First-principles data

| Compound | Space group | Method | Theoretical smallest direct band-gap energy Eg,dir [eV] | Theoretical band gap with SOC [eV] | Crystallographic density Dx [g/cm³] | Formation energy ΔEcp relative to the most competing phases [meV per atom] |
|---|---|---|---|---|---|---|
| Tl2SeBr4Cl2 | I4/mmm | HSEsol | 2.81 | 2.46 | 5.63 | 8 |